Computed values

With r²SCAN, we obtain for a F interstitial adjacent to a S-on-O substitution in monoclinic HfO2 (charge +1, on the O site with 3 Hf at 2.04 to 2.14 Å) a Bader charge of O (one atom 3.8 Å from the defect's centre) of -1.28 e, a Bader charge of Hf (one atom 4.0 Å from the defect's centre) of 2.67 e and a Bader charge of Hf (one atom 4.2 Å from the defect's centre) of 2.66 e.
Calculations on the Be + Be system (two neutral atoms in free space) (lowest electronic state found, head-on collision, by centre-of-mass energy) with scalar-relativistic PBE0 (remark: not checked against measurements) yield a distance of closest approach (at 1000 eV) of 0.1266 Å and a distance of closest approach (at 3000 eV) of 0.0567 Å.
With r²SCAN, we obtain for Y on Zr's site in ZrO2 (space group Pca21) a unpaired electrons (charge +1) of 0.0, a unpaired electrons (charge 0) of 1 and a unpaired electrons (charge -1) of 0.0.
Calculations on the fluorine-on-oxygen substitutional defect in InGaZnO4 (amorphous) (at an O site originally bonded to Ga at 1.91 Å, In at 2.14 Å, In at 2.26 Å, In at 2.33 Å) with r²SCAN (remark: a learned potential made the glass; not checked against measurements; one site in one model) yield a transition level below conduction band (+1/-1) of -1.26 eV.
With r2SCAN + Landauer transport, we obtain for Ni at the symmetric Σ5 (310)[001] tilt GB in Mo (bcc) (substituting for Mo, 3.19 solute atoms per nm²) (remark: this method missed its lab check on pure metals' clean boundaries; the solute changed the boundary's structure) a specific resistance added to the clean boundary's of 0.185 fΩ m², a specific resistance of 0.852 fΩ m², a mean electron reflection probability of 51.1 % and a Landauer conductance per area of 0.6002 ×10¹⁵ S/m².
Calculations on C15 NaAu2 (r2SCAN structure) with r2SCAN + Boltzmann transport with a constant mean free path (remark: not checked against measurements) yield a transverse orbital magnetoresistance Δρ/ρ (averaged over three axes, with field times mean free path at 100 T nm) of 1.2 %, a transverse orbital magnetoresistance Δρ/ρ (averaged over three axes, with field times mean free path at 1000 T nm) of 43 %, a longitudinal orbital magnetoresistance Δρ/ρ (averaged over three axes, with field times mean free path at 100 T nm) of 0.51 % and a longitudinal orbital magnetoresistance Δρ/ρ (averaged over three axes, with field times mean free path at 1000 T nm) of 26 %.
With r2SCAN ΔSCF on HSE06 geometries, we obtain for a Zr atom (bonded to 8 O at 2.04 to 2.53 Å; 2.1 Å into the amorphous ZrO2 from the interface) in a stack of all-amorphous ZrO2-on-SiO2 stack (remark: atoms' shifts narrowly missed their lab check; one small model of the interface) a core-level Zr 3d binding-energy shift (relative to the mean line inside the amorphous ZrO2) of 0.33 eV.
With r²SCAN, we obtain for an H atom (of a hydroxyl; nearest O at 0.977 and 2.25 Å; its O has In at 2.17 Å (which has 5 O), In at 2.24 Å (6 O), In at 2.33 Å (6 O)) at interstitial H (charge +1; as a hydroxyl; nearest metals In at 2.5 Å, In at 2.6 Å, In at 2.8 Å, Ga at 3.1 Å and In at 3.1 Å) in amorphous oxide with a metal composition of In:Ga:Zn = 4:1:1 (remark: such values missed their lab check, which had only other elements; a learned potential made the glass) a quadrupole coupling C_Q of ²H of 0.265 MHz and a field-gradient asymmetry η of 0.04.
With r²SCAN, we obtain for a stack of orthorhombic Hf0.5Zr0.5O2 between TiN(111) electrodes (interface 1) (remark: one small model of the interface; the same calculation in HSE06 failed its lab check on electron barriers) a hole barrier from the Fermi level to the oxide's VBM of 3.97 eV.
Calculations on the transition structure for formation of NbHCl4 and AlH2Cl via gas-phase ligand exchange of NbCl5 with AlH3 (singlet path, step 2 of 2) with ωB97X-D3(BJ) yield a magnitude of the imaginary frequency of 172 cm-1, a Nb-Al distance (additional bond between the two reactants) of 3.11 Å, a Nb-Al Mayer bond order (additional bond between the two reactants) of 0.21, a Cl-Al distance (additional bond between the two reactants) of 2.73 Å, a Cl-Al Mayer bond order (additional bond between the two reactants) of 0.23 and a total Hirshfeld charge on the first reactant's atoms of 0.06 e.
With PBE0-D3(BJ)//ωB97X-D3(BJ), we obtain for the gas-phase dissociative ionization e⁻ + InBr3 → InBr2 + Br⁺ + 2 e⁻ (remark: not checked against measurements) a thermochemical threshold energy at 0 K of 14.85 eV.
Calculations on the etch step *GaCl2 + *N + HF(g) + HF(g) → *GaCl2-F + *N-H + HF(g) (HF splitting its H-F bond over GaCl2 and N, with a second HF as the proton's relay) on GaN(0001), with three Cl for every four top Ga atoms (1.05 nm² cell) with r2SCAN+rVV10 (remark: other bonds change too; the polar slab has an unscreened field; the saddle covers only a later part of the step) yield a zero-point correction to the activation barrier (from the adsorbed state) of -0.04 eV and a zero-point correction to the transition-state energy (relative to the separated reactants) of 0.04 eV.
Calculations on ZrO2:Be (3.12 cat%) in the monoclinic P21/c phase with compensating V_O on 1.56% of sites (stress-free, one quasi-random Zr31BeO63 cell) with r2SCAN+rVV10 yield an effective coordination number of Be of 3.0, a mean bond length of Be of 1.572 Å, an effective coordination number of Zr of 6.6, a mean bond length of Zr of 2.138 Å, an effective coordination number of O of 3.3 and a mean bond length of O of 2.110 Å.
With rev-vdW-DF2//r2SCAN+rVV10, we obtain for the reaction Hf(NMe2)4 → Hf(NMe2)3* + NMe2* (Hf(NMe2)4 = tetrakis(dimethylamido)hafnium) at a full inhibitor layer of iodoethane (bound by EtI → C2H4* + I* + ½ H2; 2.7 per nm²) on bare W(110) (1.48 nm² cell) (remark: not checked against measurements; from a constrained structure, not a true saddle; the inhibitors move aside, over an unknown barrier; the top may be a constrained point on the way into the layer) a transition-state energy (relative to the separated reactants) of 0.27 eV, an activation barrier (from the adsorbed state) of 0.95 eV and a shift of the transition-state energy by the inhibitor (inhibited less uninhibited surface, each at its best site) of 3.28 eV.
With transition-state theory on r2SCAN+rVV10 (no better than guessing on published processes), we obtain for the initial uptake of Mo(CO)6 after the inhibitor trichloro(propyl)silane (100 Pa; a layer with a one-molecule gap in each cell wherever it stays) on bare W(110) versus amorphous Si3N4 with 4.3 NH2 and 4.3 NH per nm² (precursor at 10 Pa) (remark: this method missed its lab check on sticking probabilities; first steps on ideal surfaces, not a film's selectivity; one patch of a glass that a learned potential made; the slab has a lower form; this approach missed its lab check on selectivity; uptake on Si3N4 may be too low; uptake on W(110) is rough) a log10 of the uptake rate on W(110) over that on Si3N4 (150 °C) of 21.4 and a log10 of the uptake rate on W(110) over that on Si3N4 (250 °C) of 18.1.
Calculations on an isolated pair of neutral N and P atoms (lowest electronic state found) with scalar-relativistic r2SCAN yield a highest occupied orbital energy (0.35 Å apart) of -4.62 eV, a highest occupied orbital energy (0.4 Å apart) of -4.43 eV, a highest occupied orbital energy (0.45 Å apart) of -4.26 eV, a highest occupied orbital energy (0.5 Å apart) of -4.10 eV, a highest occupied orbital energy (0.6 Å apart) of -3.84 eV and a highest occupied orbital energy (0.7 Å apart) of -3.64 eV.
Calculations on the reaction CH3S* → CH3* + S* at a full inhibitor layer of methanethiol (bound by MeSH → CH3S* + ½ H2; 6.2 per nm²) on bare TiN(100) slab (1.78 nm² cell) with r2SCAN+rVV10 yield a Bader charge of the reacting Ti atom at the transition state of 1.92 e, a Bader charge of the reacting C atom at the transition state of -0.25 e and a Bader charge of the reacting S atom at the transition state of -0.63 e.
With ωB97M-V/SMD//B3LYP-D4 with 12 explicit outer waters, we obtain for the aqueous equilibrium [SeO2(OH)2] ⇌ [SeO3(OH)]⁻ + H⁺ (remark: this method missed its lab check; the method's mean absolute error on like measurements is 1.6 log units; a structure keeps a stray imaginary mode; a species often fell apart among outer waters) a pKa at 25 °C of -3.1 and a standard Gibbs energy of reaction at 25 °C of -17.5 kJ/mol.
With transition-state theory on rev-vdW-DF2//r2SCAN+rVV10, we obtain for the reaction O-H* + HfI4 → O-HfI3* + HI on OH-terminated amorphous TiO2 (4.1 OH nm⁻²) (1.46 nm² cell, gas at 10 Pa) (remark: this method missed its lab check on sticking probabilities; one patch of a glass that a learned potential made) a log10 of the net rate per site in s⁻¹, ignoring competing reactions (150 °C) of 4.0, a log10 of the net rate per site in s⁻¹, ignoring competing reactions (250 °C) of 3.9, a log10 of the net rate per site in s⁻¹, ignoring competing reactions (350 °C) of 3.9 and a log10 of the net rate per site in s⁻¹, ignoring competing reactions (450 °C) of 3.9.
Calculations on a subsurface O interstitial in Al3Sc(111) (Al/Sc termination) (the most weakly bound atom of an adsorbed layer of 4.6 O atoms/nm² (4 per cell), with the others left on the surface, most stable site 2.15 to 4.3 Å deep) with rev-vdW-DF2 (remark: this method missed its lab check on pure metals) yield an energy relative to O on the surface of 1.47 eV.
With PBEsol ΔSCF on HSE06 geometries, we obtain for an Al atom (bonded to 3 N at 1.92 to 1.93 Å; 0.0 Å from the defect's centre; 0.7 Å into the Al0.25Ga0.75N from the interface at the metal face (0001) of Al0.25Ga0.75N) at an Al dangling bond (backed by three N) (charge 0; spin moment 1 μB; 0.7 Å into the Al0.25Ga0.75N from the interface at the metal face (0001) of Al0.25Ga0.75N) in a stack of Si3N4 on the polar faces of Al0.25Ga0.75N (remark: atoms' shifts narrowly missed their lab check; one small model of the interface; the frozen core made Al's shifts 12% off in test molecules) an initial-state part of the Al 2p shift (relative to the mean line inside the Al0.25Ga0.75N without the defect) of 0.28 eV and a final-state (screening) part of the Al 2p shift (relative to the mean line inside the Al0.25Ga0.75N without the defect) of -0.33 eV.
With RPBE on rescaled r2SCAN geometries, we obtain for a self-supporting film (orientation (100), thickness 1.24 nm) of CoSi2 (space group Fm-3m) (9 atomic layers, both faces Si-terminated, with 7.1 H atoms/nm² adsorbed in an ordered layer on the top face, 300 K, current along [011]) (remark: not checked against measurements) a ballistic conductance per width of 12.9 G₀/nm, a ballistic conductance per cross-sectional area of 0.799 ×10¹⁵ S/m², a ratio to the bulk's ballistic conductance per area of 1.02, a ratio to the bulk's conductivity (at the same constant relaxation time) of 0.827 and a ratio to the clean film's ballistic conductance (along the same crystal direction) of 0.937.
Calculations on an ordered monolayer of the thiol C6H6S (R-SH → RS* + ½ H2, R = phenyl) on pristine Cu(111) (4.55 molecules per nm², 2 per cell) with rev-vdW-DF2 (remark: not checked against measurements; without the metal adatoms that real thiolates bind) yield a reaction energy per molecule (from the uncoated surface and the gas, negative if favourable) of -1.34 eV and a reaction energy per area (from the uncoated surface and the gas, negative if favourable) of -6.1 eV/nm².
With B2GP-PLYP-D3(BJ)//ωB97X-D3(BJ), we obtain for the gas-phase dissociative ionization e⁻ + AlCl2(StBu) → AlCl2⁺ + StBu + 2 e⁻ (remark: not checked against measurements) a thermochemical threshold energy at 0 K of 11.64 eV.
With ωB97M-V/SMD//B3LYP-D4 with no outer waters, we obtain for C2H7NO binding to [Au(H2O)4]³⁺ in water (giving [Au(C2H8NO)(OH)(H2O)2]³⁺ + H2O) (ligand, in any protonation state: ethanolamine) (remark: this method missed its lab check; the method's mean absolute error on like measurements is 8.1 log units; a structure keeps a stray imaginary mode) a log10 of the binding constant at 25 °C of 27.7 and a standard Gibbs energy of reaction at 25 °C of -157.9 kJ/mol.
Calculations on the gas-phase dissociation MoO2MeCl⁺ (rearranged) → Mo(O)MeCl⁺ + O with ωB97M-V//ωB97X-D3(BJ) (remark: not checked against measurements) yield a dissociation energy at 0 K of 5.35 eV.
Calculations on a silicon–germanium divacancy in zinc-blende Si0.5Ge0.5 (an ordered alloy, charge +1, spin 1/2, about Cs symmetry, nucleus: Ge with 4 Si at 2.38 to 2.44 Å, 5.97 Å from the atom with the most spin, mean of 2 alike) with HSE06 yield a net spin on the atom (in its Voronoi cell) of 0.022 electrons, a net s spin on the atom (in its PAW sphere) of 0.003 electrons and a net p spin on the atom (in its PAW sphere) of 0.012 electrons.
With ωB97M-V/SMD//B3LYP-D4, we obtain for the cleavage of the Si–N bond of the silicon nitride cluster model Si(NHSiH3)3-NH2 by H2SO4 in aqueous solution (3 further explicit waters, etchant at 1 mol/L, its parts already together, associative path) (remark: this method missed its lab check; ωB97M-V's Si-N barriers are far below those from measured etch rates) a gas-phase electronic part of the Gibbs energy barrier at 25 °C of 113.8 kJ/mol, a continuum solvation part of the Gibbs energy barrier at 25 °C of -101.2 kJ/mol, a zero-point part of the Gibbs energy barrier at 25 °C of 5.9 kJ/mol, a thermal enthalpy part of the Gibbs energy barrier at 25 °C of -9.0 kJ/mol and an entropic (-TΔS) part of the Gibbs energy barrier at 25 °C of 21.7 kJ/mol.
With r2SCAN + T-matrix and Boltzmann transport, we obtain for Fe on Si's site in 4H-SiC (space group P63mc) (4H polytype, hexagonal (h) Si site, charge -1, 5 unpaired electrons, no free-carrier scattering, averaged over directions) (remark: this method missed its lab check on dopants that give free carriers; the defect's scattering is probably a little low; leaves out scattering by the defect's spin or reorientation) a threshold defect concentration (lowering the lattice thermal conductivity at 300 K by 10%) of 5.9e+18 cm⁻³ and a threshold defect concentration (lowering the lattice thermal conductivity at 300 K by 50%) of 1.3e+20 cm⁻³.
With rev-vdW-DF2, we obtain for BuSH adsorbed on Co(0001), with a full layer of H in fcc hollows (coverage 1.19 per nm², intact) (remark: not checked against measurements) an adsorption energy (negative if bound) of -0.53 eV.
Calculations on the gas-phase reaction Rh(acac)(cod) + H2 → RhH(cod) + Hacac (acac: acetylacetonato, cod: 1,5-cyclooctadiene) with r2SCAN-D4//PBE0-D3(BJ) (remark: not checked against measurements; the saddle lies below the separated products; oxidative addition wasn't searched) yield an activation enthalpy at 298 K (one step, from separated reactants) of 106.9 kJ/mol.
Calculations on Ga-substituted wurtzite Al0.83Sc0.17N (50% cation-site substitution) (stress-free, one quasi-random Ga24Al16Sc8N48 cell, single domain) with HSE06 (remark: not checked against measurements) yield an elastic constant C11 of 334 GPa, an elastic constant C12 of 140 GPa, an elastic constant C13 of 117 GPa, an elastic constant C33 of 310 GPa and an elastic constant C44 of 95 GPa.